{"formula": "triclinic Sc2Te3", "sg": "P-1, triclinic", "case": "neutral copper in an interstitial position, 30 atoms per supercell", "xc": "HSE", "calculated widest gap near the Fermi level [eV]": 0.852, "calculated gap between filled and empty levels [eV]": 0.000}
{"formula": "orthorhombic MgV2O5", "sg": "Cmcm, orthorhombic", "xc": "GGA-PBEsol", "largest spin moment on one atom [μB]": 0.739}
{"formula": "rhombohedral SrS2O6", "sg": "R3, rhombohedral", "case": "free-standing 2D crystal, thickness of 3 layers", "xc": "r²SCAN+D3(BJ)", "remark": "doubtful", "ionization potential [eV]": 8.3}
{"formula": "Ti2Rh3", "case": "(001) surface slab, approximately 8 Å thick, with Co on the outermost Rh sites", "xc": "r²SCAN+SOC", "remark": "doubtful", "magnetic moment [μB/atom]": 0.2}
{"formula": "TaPtCuZn", "sg": "F-43m", "case": "(110) surface, 8.7 Å film", "xc": "PET-MAD-S 1.6 (machine-learned potential)", "surface energy [J/m2]": 1.9}
{"formula": "hexagonal Ti4SnC2P", "sg": "P-6m2, hexagonal", "case": "(11-20) surface plane, thickness t = 7.9 Å", "xc": "r²SCAN", "work function [eV]": 4.0}
{"formula": "monoclinic Ti5CuSb2", "sg": "C2/c, monoclinic", "case": "neutral titanium vacancy (15-fold site), 32-atom cell, μi = μi(pure element)", "xc": "HSE", "remark": "doubtful: it includes the strain energy of another functional's geometry", "formation energy [eV]": 2.2}
{"formula": "orthorhombic Hf2WTiO8", "sg": "Cmm2, orthorhombic", "case": "(010) surface plane, thickness t = 10.1 Å", "xc": "HISS", "remark": "doubtful: it includes the strain energy of another functional's geometry", "surface energy [J/m2]": 0.9}
{"formula": "tetragonal HfZr4Zn5", "sg": "P4/mmm, tetragonal", "case": "(110) surface plane, thickness t = 9.3 Å", "xc": "r²SCAN", "density of states within about 0.2 eV of the Fermi level [states/eV per atom]": 0.743}
{"formula": "orthorhombic Ta2Zn3Al3", "sg": "Pmmm, orthorhombic", "case": "gallium substituting for zinc (next to 4 Al, 4 Ta and 4 Zn), substituted fraction x = 1/12", "xc": "r²SCAN+D3(BJ)", "density of states within about 0.4 eV of the Fermi level [states/eV per atom]": 0.316}
{"formula": "rhombohedral YFeGe2", "sg": "R-3m, rhombohedral", "case": "(11-20) surface plane, thickness t = 8.0 Å", "xc": "GGA-PBEsol", "remark": "not the ground state; doubtful", "surface energy [J/m2]": 1.4}
{"formula": "RbNaMgO2", "case": "(001) surface slab, about 9 Å thick, orientation given in the ordered crystal's axes, with potassium in place of the outermost rubidium", "xc": "r²SCAN", "ionization potential [eV]": 3.8}